Simulation summary

Crystal, Space group, Case, Functional, Remark, Bulk modulus [GPa]
tetragonal MgNiN, No. 123, -, r2SCAN, -, 143
monoclinic Pb3Sn3Se4Te2, No. 12, -, PET-OMAD-S (machine-learned potential), -, 47
Sc4Sb2AsP, P-3m1, -, r2SCAN, -, 83
1T-TiSe2, P-3m1, -, r2SCAN+D3(BJ), -, 38
tetragonal MgNa2SnTe4, No. 82, -, HSE06, doubtful: it relaxed to a cell whose proportions differ from the given one's by over 8%, 20
cubic Y3TiO, No. 221, -, SevenNet-l3i5 (machine-learned potential), -, 101
TiGeO4, I41/amd, on the lattice of ZrGeO4, rigid-ion Morse (force field), -, 146
cubic VMnFeZn, No. 216, -, MACE-MPA-0 (machine-learned potential), -, 144
cubic K2SiH6, No. 225, -, HSE06, -, 19
Rh3Cu2, R-3m, -, r2SCAN, -, 225
triclinic HfTa2AlC4, No. 1, ordered P1 structure with 58% unlike-atom pairs, PET-MAD-S 1.6 (machine-learned potential), -, 252
tetragonal CoPtNi2Ag4, No. 107, -, EAM (force field), -, 151
tetragonal Tl2MnGeTe4, No. 121, -, HSE06, -, 21
cubic HfVF6, No. 225, -, PET-OMat-S (machine-learned potential), -, 74
Mg4PdZn2, R-3m, -, PET-OMat-S (machine-learned potential), -, 51
tetragonal Hf5Pd2, No. 139, -, PET-OMat-S (machine-learned potential), -, 108
trigonal NaCrS2, No. 164, -, PET-OMat-S (machine-learned potential), -, 58
trigonal Hf3TaSn2, No. 164, in the Ti3TaSn2 lattice, PET-OMAD-S (machine-learned potential), -, 220
tetragonal MnAgGa2, No. 123, -, PBEsol, -, 116
orthorhombic CoPdCu, No. 44, -, EAM (force field), -, 148
PtNi2Si4, R-3m, -, r2SCAN, -, 180
orthorhombic In6AlPSb6, No. 44, -, SevenNet-0 (machine-learned potential), -, 40
hexagonal Y3FeGa5, No. 189, -, PBEsol, -, 87
MnCo3, P4/mmm, -, MACE-MPA-0 (machine-learned potential), -, 170